rock-salt MgO, boron–hydrogen complex (B_Mg–H_i), charge 0, atom: O with 1 B at 1.56 Å and 5 Mg at 2.07 to 2.32 Å, 1.6 Å from the defect by r2SCAN ΔSCF (remark: such values missed their lab check) -> binding-energy shift of the O 1s photoemission peak from its position in the defect-free material 1.01 eV, O 1s initial-state CLS vs. defect-free bulk 1.03 eV, final-state relaxation contribution to the O 1s BE shift from the perfect-lattice value -0.02 eV
TiN(111)–orthorhombic Hf0.5Zr0.5O2–TiN(111) sandwich structure with its oxygen content raised by 5.6 atoms/nm², O atom (bonded to 2 Hf at 2.10 to 2.20 Å and 2 Ti at 2.23 to 2.41 Å; 2.3 Å from the defect's centre; 1.5 Å into the orthorhombic Hf0.5Zr0.5O2 from the electrode's outer plane that the polarization points towards) at a Ti vacancy (in the electrode's outer plane that the polarization points towards) in a stack by LAK ΔSCF on r2SCAN geometries (remark: atoms' shifts narrowly missed their lab check; one small model of the interface; the oxide has a head-to-head domain wall; the shift's zero is unsure by a few tenths of an eV) -> core-level O 1s binding-energy shift (relative to the mean line 3 to 5.5 Å from the metal in the orthorhombic Hf0.5Zr0.5O2 without the defect) -0.39 eV
wurtzite ZnO (space group P63mc), Sb on Zn's site, charge +1, atom: O with 1 Sb at 2.04 Å and 3 Zn at 2.08 to 2.09 Å, 2.0 Å from the defect by PBEsol ΔSCF on r2SCAN geometries (remark: such values missed their lab check) -> binding-energy shift of the O 1s photoemission peak from its position in the defect-free material 0.96 eV
amorphous oxide with a metal composition of In:Ga:Zn = 4:1:1, O atom (neighbours Ga at 1.87 Å (which has 5 O), In at 2.10 Å (6 O), In at 2.10 Å (5 O); 2.39 Å from the defect) at an O vacancy (charge +2; the missing O was bonded to 3 In and 1 Zn; nearest metals In at 2.4 Å, In at 2.4 Å, In at 2.5 Å, Zn at 2.5 Å and Zn at 3.2 Å) by r2SCAN ΔSCF (remark: not checked against measurements; a learned potential made the glass; without the cell's charged background, about 0.2 eV higher per unit of positive charge) -> ΔBE(O 1s) relative to the O mean in the defect-free film 0.59 eV
HfO2/nitrided SiO2 on Si(001), O atom (bonded to 2 Si at 1.61 to 1.69 Å with an angle of 133°; 1.6 Å from the defect's centre; at the Si/SiO2 interface at the channel's upper face) at a Si dangling bond (backed by two Si and one O) (charge +1; 0.9 Å into the Si from the Si/SiO2 interface at the channel's upper face) in a stack by HSE06 ΔSCF (remark: atoms' shifts narrowly missed their lab check; one small model of the interface) -> change in the same atom's O 1s binding energy on introducing the defect 0.76 eV
a-HfO2/a-Al2O3 stack, O atom (bonded to 1 Al at 1.81 Å and 4 Hf at 2.06 to 2.71 Å; 2.3 Å from the defect's centre; 0.5 Å into the amorphous HfO2 from the interface) at an O vacancy (charge -1; spin moment 1 μB; 1.7 Å into the amorphous HfO2 from the interface) in a stack by r2SCAN ΔSCF on HSE06 geometries (remark: atoms' shifts narrowly missed their lab check; one small model of the interface; the mean of any spin-split line; includes a wider rearrangement of the stack) -> core-level shift (CLS) of O 1s from its mean binding energy inside the pristine (defect-free) amorphous HfO2 0.36 eV
hydroxylated (-111) face of monoclinic-phase ZrO2 bearing 4.5 bridging OH groups per square nanometer, O atom (bonded to Mo, and to Zr of the surface) of intact adsorbed MoO2Cl2, coverage 0.75 per nm² by r2SCAN ΔSCF on r2SCAN+rVV10 geometries (remark: not checked against measurements; a bond of the surface opens) -> ΔE_B(O 1s) relative to Mo-bonded O in MoO2Cl2 gas -2.79 eV, O 1s CLS in the initial-state approximation, relative to O bonded to Mo in isolated MoO2Cl2 molecules -1.18 eV, screening contribution to the O 1s binding energy shift with respect to O bound to Mo in gaseous MoO2Cl2 -1.61 eV
α-cristobalite SiO2(101) with 2.4 OSiMe3 and 2.4 OH per nm², O atom (bonded to O and Si of the surface; accepting an H bond from O) of adsorbed atomic O, coverage 0.61 per nm² by r2SCAN ΔSCF on r2SCAN+rVV10 geometries (remark: not checked against measurements; one of several forms of this termination; at best metastable, as a reacted form is lower; a bond of the surface opens; less sure, as electrons probably drifted into a level that the hole pulls down) -> O 1s binding energy shift relative to O bonded to 2 H in gas-phase H2O -1.59 eV, core-hole screening part of the O 1s CLS relative to O coordinated to 2 H in an isolated H2O molecule -3.22 eV
monoclinic HfO2 (space group P21/c, No. 14), silicon–silicon complex (Si_Hf–Si_Hf), charge 0, atom: O with 1 Si at 1.68 Å and 2 Hf at 2.33 to 2.53 Å, 1.7 Å from the defect by HSE06 ΔSCF on r2SCAN geometries (remark: such values missed their lab check) -> oxygen 1s core-electron binding energy minus its value at the same site in the defect-free lattice 0.27 eV, O 1s BE shift referenced to the mean over O sites in the pristine host 0.53 eV
amorphous oxide with a metal composition of In:Ga:Zn = 3:1:1, O atom (neighbours Ga at 1.85 Å (which has 4 O), In at 2.09 Å (6 O), In at 2.10 Å (6 O)), defect-free, quenched sample 1 by r2SCAN ΔSCF (remark: not checked against measurements; a learned potential made the glass) -> ΔBE(O 1s) relative to the O mean in the defect-free film -0.34 eV
amorphous In-Ga-Zn oxide (In:Ga:Zn = 1:3:2), O atom (of a hydroxyl; neighbours Ga at 1.85 Å (which has 4 O), Zn at 2.00 Å (3 O); H at 0.983 Å; 0.98 Å from the defect) at interstitial H (charge -1; as a hydroxyl; nearest metals Ga at 2.5 Å, Zn at 2.5 Å, Ga at 2.6 Å, In at 3.0 Å and Zn at 3.4 Å) by LAK ΔSCF on r2SCAN geometries (remark: a learned potential made the glass; metals trap two of the electrons, and in HSE06 such forms are almost never as stable as charge +1; without the cell's charged background, about 0.2 eV higher per unit of positive charge) -> ΔBE(O 1s) relative to the O mean in the defect-free film 0.93 eV
amorphous SiO2 on rutile SnO2(101), O atom (bonded to 2 Si at 1.61 to 1.67 Å with an angle of 122°; 1.9 Å into the amorphous SiO2 from the interface) in a stack by PBEsol ΔSCF on HSE06 geometries (remark: atoms' shifts narrowly missed their lab check; one small model of the interface; includes this model's interface dipole) -> core-level O 1s binding-energy shift (relative to the mean line inside the rutile SnO2) 0.25 eV, initial-state part of the O 1s shift (relative to the mean line inside the rutile SnO2) -1.18 eV, final-state (screening) part of the O 1s shift (relative to the mean line inside the rutile SnO2) 1.43 eV
Ga2O3 in the amorphous phase, O atom (neighbours Ga at 1.84 Å (which has 4 O), Ga at 1.88 Å (5 O), Ga at 1.95 Å (3 O); 3.14 Å from the defect) at an O vacancy holding one H (charge -1; as H on metal; the missing O was bonded to 3 Ga; nearest metals Ga at 1.6 Å, Ga at 1.6 Å, Ga at 2.1 Å, Ga at 3.3 Å and Ga at 3.4 Å) by LAK ΔSCF on r2SCAN geometries (remark: not checked against measurements; a learned potential made the glass; metals trap two of the electrons, and in HSE06 such forms are almost never as stable as charge +1; without the cell's charged background, about 0.2 eV higher per unit of positive charge) -> ΔBE(O 1s) relative to the O mean in the defect-free film 0.43 eV
β-Ga2O3(-201) capped with amorphous SiO2, O atom (bonded to 2 Si at 1.66 to 1.70 Å and 1 Ga at 2.12 Å; 1.5 Å into the amorphous SiO2 from the interface) in a stack by r2SCAN ΔSCF on HSE06 geometries (remark: atoms' shifts narrowly missed their lab check; one small model of the interface; includes this model's interface dipole) -> shift in the oxygen 1s binding energy from its average in the interior of the beta-Ga2O3 1.86 eV
amorphous Ga-Zn mixed oxide with a molar Ga-to-Zn ratio of 5:1, O atom (of a hydroxyl; neighbours Ga at 1.90 Å (which has 4 O), Ga at 1.93 Å (5 O); H at 0.996 Å; 1.0 Å from the defect) at an O vacancy holding two H (charge +2; as one H on metal and a hydroxyl; the missing O was bonded to 2 Ga and 2 Zn; nearest metals Ga at 1.8 Å, Zn at 2.2 Å, Ga at 2.3 Å, Zn at 2.5 Å and Ga at 3.2 Å) by r2SCAN ΔSCF (remark: a learned potential made the glass; without the cell's charged background, about 0.2 eV higher per unit of positive charge) -> ΔBE(O 1s) relative to the O mean in the defect-free film 0.99 eV
MIM structure with a monoclinic HfO2(010) dielectric, TiN(001) electrodes and 3.7 × 10¹⁴ cm⁻² of excess O, O atom (bonded to 1 Nb at 1.94 Å and 2 Hf at 2.05 to 2.24 Å; bonded to the added Nb; 4.3 Å into the monoclinic HfO2(010) from the electrode's outer plane) at Nb on Hf's site (2.9 Å into the monoclinic HfO2(010) from the electrode's outer plane) in a stack by LAK ΔSCF on r2SCAN geometries (remark: atoms' shifts narrowly missed their lab check; one small model of the interface) -> change in the same atom's O 1s binding energy on introducing the defect -0.05 eV
a-Al2O3/a-InGaZnO4 stack, O atom (bonded to 1 H at 0.97 Å, 1 Al at 1.94 Å and 1 Ga at 1.95 Å; bonded to the added H; 0.8 Å into the amorphous InGaZnO4 from the interface) at a Ga vacancy with added 2 H (charge +1; 2.0 Å into the amorphous InGaZnO4 from the interface) in a stack by r2SCAN ΔSCF on HSE06 geometries (remark: atoms' shifts narrowly missed their lab check; one small model of the interface; includes a wider rearrangement of the stack; a lower structure may be missing) -> core-level shift (CLS) of O 1s from its mean binding energy inside the pristine (defect-free) amorphous InGaZnO4 1.38 eV
interface model of monoclinic HfO2(001) on a-SiO2, O atom (bonded to 1 Si at 1.65 Å and 2 Hf at 2.11 to 2.27 Å; 2.4 Å from the defect's centre; 0.1 Å into the amorphous SiO2 from the interface) at an O vacancy (charge 0; 0.5 Å into the monoclinic HfO2 from the interface) in a stack by HSE06 ΔSCF (remark: atoms' shifts narrowly missed their lab check; one small model of the interface) -> change in the same atom's O 1s binding energy on introducing the defect 0.03 eV
amorphous In-Ga-Zn oxide (In:Ga:Zn = 2:1:1), O atom (neighbours Ga at 1.92 Å (which has 5 O), In at 2.08 Å (6 O), In at 2.11 Å (6 O)), defect-free, quenched sample 4 by LAK ΔSCF on r2SCAN geometries (remark: not checked against measurements; a learned potential made the glass) -> ΔBE(O 1s) relative to the O mean in the defect-free film -0.58 eV
amorphous In-Ga-Zn oxide (In:Ga:Zn = 5:1:6), O atom (neighbours Ga at 1.89 Å (which has 4 O), Zn at 2.04 Å (4 O), In at 2.13 Å (6 O), In at 2.44 Å (6 O)), defect-free, quenched sample 1 by LAK ΔSCF on r2SCAN geometries (remark: not checked against measurements; a learned potential made the glass) -> ΔBE(O 1s) relative to the O mean in the defect-free film 0.50 eV
amorphous HfO2 film between (0001)-oriented ruthenium electrodes, O atom (bonded to 3 Hf at 2.01 to 2.14 Å; 5.0 Å into the amorphous HfO2 from the electrode's outer plane) in a stack by LAK ΔSCF on r2SCAN geometries (remark: atoms' shifts narrowly missed their lab check; one small model of the interface; the stack has a lower, rebuilt form; the shift's zero is unsure by a few tenths of an eV) -> O 1s core-electron binding energy shift (ΔCEBE), zeroed at the mean for amorphous HfO2 lying 3 to 5.5 Å from the metal 0.05 eV
amorphous In-Ga mixed oxide with a molar In-to-Ga ratio of 1:5, O atom (neighbours Ga at 1.87 Å (which has 4 O), Ga at 1.89 Å (4 O), In at 2.11 Å (5 O); 2.23 Å from the defect) at an O vacancy (charge 0; the missing O was bonded to 3 Ga; nearest metals Ga at 1.5 Å, Ga at 1.6 Å, Ga at 2.3 Å, In at 3.1 Å and Ga at 3.4 Å) by r2SCAN ΔSCF (remark: not checked against measurements; a learned potential made the glass) -> ΔBE(O 1s) relative to the O mean in the defect-free film 0.48 eV
SiO2 on Si(001) under 1.5% biaxial tension, O atom (bonded to 2 Si at 1.60 to 1.62 Å with an angle of 149°; 4.3 Å from the defect's centre; 4.2 Å into the amorphous SiO2 from the interface) at interstitial H (charge -1; 5.3 Å into the amorphous SiO2 from the interface) in a stack by HSE06 ΔSCF (remark: atoms' shifts narrowly missed their lab check; one small model of the interface) -> change in the same atom's O 1s binding energy on introducing the defect -0.53 eV
Al2O3 on InP(001) with In termination, O atom (bonded to 1 Al at 1.82 Å and 2 In at 2.11 to 2.17 Å; 0.8 Å into the amorphous Al2O3 from the interface) in a stack by r2SCAN ΔSCF on HSE06 geometries (remark: atoms' shifts narrowly missed their lab check; one small model of the interface) -> ΔE_B(O 1s) referenced to the average line position inside the a-Al2O3 layer -0.48 eV
α-Al2O3 (space group R-3c), C on Al's site next to C on O's site, charge -1, atom: O with 1 C at 1.46 Å and 3 Al at 1.98 to 2.09 Å, 1.5 Å from the defect by PBEsol ΔSCF on r2SCAN geometries (remark: such values missed their lab check) -> binding-energy shift of the O 1s photoemission peak from its position in the defect-free material 0.75 eV
InGaZnO4 in the amorphous phase, O atom (neighbours Zn at 2.02 Å (which has 4 O), In at 2.20 Å (6 O), In at 2.23 Å (5 O), In at 2.31 Å (6 O); 2.59 Å from the defect) at an O vacancy holding one H (charge -1; as H on metal; the missing O was bonded to 2 In and 2 Zn; nearest metals In at 2.0 Å, Zn at 2.0 Å, In at 2.5 Å, Zn at 2.8 Å and Ga at 3.6 Å) by HSE06 ΔSCF on r2SCAN geometries (remark: not checked against measurements; a learned potential made the glass; it may ionize in a larger cell; metals trap two of the electrons, and in HSE06 such forms are almost never as stable as charge +1; without the cell's charged background, about 0.2 eV higher per unit of positive charge) -> ΔBE(O 1s) relative to the O mean in the defect-free film -0.23 eV
amorphous oxide with a metal composition of In:Ga:Zn = 4:2:3, hydroxyl's O at interstitial H (charge +1) by LAK ΔSCF on r2SCAN geometries (remark: a learned potential made the glass; without the cell's charged background, about 0.2 eV higher per unit of positive charge; some sites aren't minima in HSE06; some sites include a lasting rearrangement of the glass) -> mean O 1s binding energy of 23 sites minus that of all O atoms in the defect-free film 1.51 eV, lowest O 1s core-level shift among 23 sites, relative to the mean O 1s binding energy of the defect-free film 0.76 eV, O 1s binding energy minus its mean over O atoms in the defect-free film, highest of 23 sites 2.13 eV, ΔBE(O 1s) vs. the defect-free film's O mean, avg. of the 6 sites bonded to 2 In + 1 Zn 1.43 eV, O 1s BE shift vs. the defect-free film's O mean (average of the 3 sites with 3 In as bonded neighbors) 1.66 eV, ΔBE(O 1s) vs. the defect-free film's O mean, avg. of the 6 sites bonded to 1 In + 2 Zn 1.72 eV
Al2O3 on GaAs(001) with Ga termination, O atom (bonded to 3 Al at 1.75 to 1.87 Å; 1.9 Å into the amorphous Al2O3 from the interface) in a stack by r2SCAN ΔSCF on HSE06 geometries (remark: atoms' shifts narrowly missed their lab check; one small model of the interface) -> ΔE_B(O 1s) referenced to the average line position inside the a-Al2O3 layer 0.42 eV
HfO2/SiO2 on strained Si0.75Ge0.25(001) with the in-plane lattice constant of Si, O atom (bonded to 1 P at 1.63 Å and 1 Si at 1.64 Å with an angle of 151°; bonded to the added P; at the Si0.75Ge0.25/SiO2 interface at the channel's lower face) at a Si dangling bond (backed by two Ge and one O) with P in place of the Si (charge 0; 0.3 Å into the Si0.75Ge0.25 from the Si0.75Ge0.25/SiO2 interface at the channel's lower face) in a stack by r2SCAN ΔSCF on HSE06 geometries (remark: atoms' shifts narrowly missed their lab check; one small model of the interface; the alloy is an ordered stand-in) -> O 1s CLS vs. the average BE in the interior of the defect-free a-SiO2 layer atop the channel -1.01 eV
amorphous In-Zn oxide (In:Zn = 1:3), O atom (neighbours Zn at 1.88 Å (which has 3 O), Zn at 2.06 Å (4 O), Zn at 2.06 Å (4 O), In at 2.19 Å (6 O)), defect-free, quenched sample 4 by LAK ΔSCF on r2SCAN geometries (remark: not checked against measurements; a learned potential made the glass) -> ΔBE(O 1s) relative to the O mean in the defect-free film 0.16 eV
amorphous InGaZnO4 with an amorphous SiO2 overlayer (model #2), O atom (bonded to 2 Si at 1.62 to 1.64 Å with an angle of 136°; 2.9 Å from the defect's centre; 6.3 Å into the amorphous SiO2 from the interface) at an O vacancy with added NH (charge 0; 6.3 Å into the amorphous SiO2 from the interface) in a stack by HSE06 ΔSCF (remark: atoms' shifts narrowly missed their lab check; one small model of the interface; includes this model's interface dipole) -> core-level shift (CLS) of O 1s from its mean binding energy inside the pristine (defect-free) amorphous InGaZnO4 1.79 eV
Si2N2O (space group Cmc21, No. 36), antimony substitutional on silicon, charge -1, atom: O with 1 Si at 1.63 Å and 1 Sb at 2.07 Å, 2.1 Å from the defect by r2SCAN ΔSCF (remark: such values missed their lab check) -> binding-energy shift of the O 1s photoemission peak from its position in the defect-free material -2.81 eV, O 1s initial-state CLS vs. defect-free bulk -1.91 eV, final-state relaxation contribution to the O 1s BE shift from the perfect-lattice value -0.90 eV